Simulation summary

When NbOCl3·H2O (P21/m) is calculated with PBE0, the formation energy from the elements is -1.55 eV/atom.
We ran HSE06+D3 on NaTlSe2 (sodium thallium selenide) (I4/mcm) and found that its formation energy from the elements is -0.66 eV/atom.